DFT results

| Formula | Symmetry | Case | Method | Result | experimental value |
|---|---|---|---|---|---|
| Li₂O₆TcW | R3 | - | r²SCAN+U | density 6.44 g/cm³; energy above competing phases 34 meV/atom | - |
| Fe₂HgS₄ | P4̄2m | - | DFT-r2SCAN | density 4.67 g/cm³; energy above competing phases 51 meV/atom; cohesive energy 3.49 eV/atom | - |
| CrCs₂I₆ | Fm3̄m | - | DFT-PBE | density 4.49 g/cm³; energy above competing phases 53 meV/atom; cohesive energy 2.36 eV/atom; states at Fermi level 1.35 per eV per atom | - |
| H₄InPd₂Sr₂ | Immm | no spin | DFT-r2SCAN | density 5.76 g/cm³; cohesive energy 3.20 eV/atom; states at Fermi level 0.303 per eV per atom | - |
| I₅Na₅Nb₂Se₈ | P1 | - | r²SCAN+rVV10 | density 4.31 g/cm³; energy above competing phases 86 meV/atom; cohesive energy 3.38 eV/atom | - |
| O₃PdV | Cmcm | - | DFT-r2SCAN | density 4.30 g/cm³; energy above competing phases 316 meV/atom; cohesive energy 4.99 eV/atom | - |
| terbium chromate(V) | I4₁/a | - | r²SCAN+U | density 6.44 g/cm³; energy above competing phases 10 meV/atom | - |
| Ra2YPaO6 | Fm-3m | - | DFT-r2SCAN | density 8.28 g/cm³; energy above competing phases -96 meV/atom; cohesive energy 6.63 eV/atom | - |
| Ni2ZrTe2 | P-4m2 | no spin | DFT-r2SCAN | density 7.14 g/cm³; cohesive energy 4.51 eV/atom | - |
| half-Heusler HfPtSn | - | - | DFT-r2SCAN | density 12.84 g/cm³; energy above competing phases -227 meV/atom | - |
| Cu₄Pd₃Rh | Im3̄m | - | DFT-r2SCAN | density 10.72 g/cm³; energy above competing phases 72 meV/atom; cohesive energy 4.19 eV/atom; states at Fermi level 0.95 per eV per atom | - |
| MgMn₃Te₄ | Fdd2 | - | r²SCAN+rVV10 | density 5.89 g/cm³; energy above competing phases 20 meV/atom; cohesive energy 3.43 eV/atom | - |
| CsBH4S4 | Cc | - | DFT-r2SCAN | density 1.98 g/cm³; cohesive energy 3.34 eV/atom | - |
| Pa₂Rh₂Sn | P4/mbm | - | DFT-r2SCAN | density 12.42 g/cm³; cohesive energy 6.23 eV/atom; states at Fermi level 0.695 per eV per atom | - |
| K₃Lu₃Pt₂S₁₀ | Cm | - | r²SCAN+rVV10 | density 5.00 g/cm³; energy above competing phases 87 meV/atom; cohesive energy 4.81 eV/atom | - |
| KAuTe | Pmma | - | rev-vdW-DF2 | density 5.65 g/cm³ | - |
| thorium ditelluride | I4₁/amd | - | r²SCAN+rVV10 | density 6.32 g/cm³; cohesive energy 5.05 eV/atom | - |
| Ca2AuH3 | P-3m1 | - | DFT-r2SCAN | density 5.18 g/cm³; energy above competing phases 130 meV/atom; cohesive energy 3.00 eV/atom; states at Fermi level 0.04 per eV per atom | - |
| AlB2-type titanium diboride | - | no spin | DFT-r2SCAN | density 4.52 g/cm³; cohesive energy 6.80 eV/atom; states at Fermi level 0.12 per eV per atom | TiB2 (P6/mmm): density = 4.5 g/cm³ (whisker), cohesive energy = 1860 kJ/mol |
| Nb₆O₁₃ | C2/m | - | DFT-PBEsol | density 4.98 g/cm³; states at Fermi level 0.26 per eV per atom | - |
| Cu₃Te₃Y | R3̄ | - | DFT-r2SCAN | density 6.58 g/cm³; energy above competing phases 45 meV/atom; cohesive energy 3.84 eV/atom | Cu3Te3Y (trigonal, P-3): density = 6.3 g/cm³ (X-ray) |
| MDH | Pmc2₁ | - | r²SCAN+rVV10 | density 2.42 g/cm³; energy above competing phases 48 meV/atom; cohesive energy 4.30 eV/atom | Mg(OH)2 (P-3m1): cohesive energy = 2005.9 kJ/mol (298.15 K, atomisation enthalpy at 298 K); Mg(OH)2 (brucite, P-3m1): density = 2.39 g/cm³ (from specific gravity) |
| potassium cyanide | R3m | - | DFT-r2SCAN | density 1.56 g/cm³; energy above competing phases 127 meV/atom; cohesive energy 4.79 eV/atom | KCN (cubic, Fm-3m): density = 1.52 g/cm³ |
| LiPb2CuO4 | I4mm | - | DFT-r2SCAN | density 7.15 g/cm³; energy above competing phases 136 meV/atom; cohesive energy 3.91 eV/atom | - |